According to r2SCAN meta-GGA, Ag3MgF7 (C2/m, monoclinic) has an average volume of silver atoms by Bader partitioning of 16.4 Å³, an average volume of magnesium atoms by Bader partitioning of 4.5 Å³ and an average volume of fluorine atoms by Bader partitioning of 13.3 Å³.
According to r2SCAN meta-GGA, Sr2CaAg4Zn3 (P-4m2, tetragonal) has an average volume of strontium atoms by Bader partitioning of 20.9 Å³, an average volume of calcium atoms by Bader partitioning of 15.1 Å³, an average volume of silver atoms by Bader partitioning of 28.5 Å³ and an average volume of zinc atoms by Bader partitioning of 22.2 Å³.
At the r2SCAN meta-GGA level, HgBeS2 (Cm, monoclinic) shows an average volume of mercury atoms by Bader partitioning of 22.9 Å³, an average volume of beryllium atoms by Bader partitioning of 2.1 Å³ and an average volume of sulfur atoms by Bader partitioning of 26.1 Å³.
At the r²SCAN+rVV10 level, WTe2 (R3m) shows an average volume of tungsten atoms by Bader partitioning of 16.8 Å³ and an average volume of tellurium atoms by Bader partitioning of 30.5 Å³.
At the r2SCAN meta-GGA level, MgHfPdAg (F-43m, cubic) shows an average volume of magnesium atoms by Bader partitioning of 5.8 Å³, an average volume of hafnium atoms by Bader partitioning of 14.9 Å³, an average volume of palladium atoms by Bader partitioning of 26.2 Å³ and an average volume of silver atoms by Bader partitioning of 24.2 Å³.
At the r2SCAN meta-GGA level, BaCu5As3 (Cmcm, orthorhombic) shows an average volume of barium atoms by Bader partitioning of 25.1 Å³, an average volume of copper atoms by Bader partitioning of 13.2 Å³ and an average volume of arsenic atoms by Bader partitioning of 21.2 Å³.
At the r2SCAN meta-GGA level, TaNb2Mo5 (I4/mmm) shows an average volume of tantalum atoms by Bader partitioning of 15.3 Å³, an average volume of niobium atoms by Bader partitioning of 14.8 Å³ and an average volume of molybdenum atoms by Bader partitioning of 17.2 Å³.
According to r²SCAN+rVV10, Rb6OSI2 (Fm-3m) has an average volume of rubidium atoms by Bader partitioning of 31.8 Å³, an average volume of oxygen atoms by Bader partitioning of 20.9 Å³, an average volume of sulfur atoms by Bader partitioning of 43.9 Å³ and an average volume of iodine atoms by Bader partitioning of 70.0 Å³.
At the r²SCAN+rVV10 level, Y6Sn2SbTe3 (C2/m, monoclinic) shows an average volume of yttrium atoms by Bader partitioning of 17.2 Å³, an average volume of tin atoms by Bader partitioning of 42.2 Å³, an average volume of antimony atoms by Bader partitioning of 41.9 Å³ and an average volume of tellurium atoms by Bader partitioning of 42.2 Å³.
According to r2SCAN meta-GGA, CrAu14Al (Amm2, orthorhombic) has an average volume of chromium atoms by Bader partitioning of 11.2 Å³, an average volume of gold atoms by Bader partitioning of 18.6 Å³ and an average volume of aluminum atoms by Bader partitioning of 6.4 Å³.
At the r²SCAN+rVV10 level, Rb3K3SnI8 (R-3m, rhombohedral) shows an average volume of rubidium atoms by Bader partitioning of 30.3 Å³, an average volume of potassium atoms by Bader partitioning of 23.1 Å³, an average volume of tin atoms by Bader partitioning of 25.9 Å³ and an average volume of iodine atoms by Bader partitioning of 59.2 Å³.
At the r2SCAN meta-GGA level, Sr2NiH6 (Cmce, orthorhombic) shows an average volume of strontium atoms by Bader partitioning of 17.8 Å³, an average volume of nickel atoms by Bader partitioning of 13.6 Å³ and an average volume of hydrogen atoms by Bader partitioning of 8.6 Å³.